amorphous In-Ga-Zn oxide (In:Ga:Zn = 10:1:1), O atom (bonded to 2 In and 2 Zn; 3.49 Å from the defect) at an O vacancy holding one H (charge +1; as H on metal; the missing O was bonded to 3 In and 1 Zn; nearest metals In at 2.1 Å, In at 2.2 Å, Zn at 2.4 Å, In at 2.8 Å and In at 3.4 Å) by r²SCAN (remark: such values missed their lab check; a learned potential made the glass) -> oxygen-17 quadrupolar coupling C_Q 1.91 MHz, EFG tensor asymmetry 0.32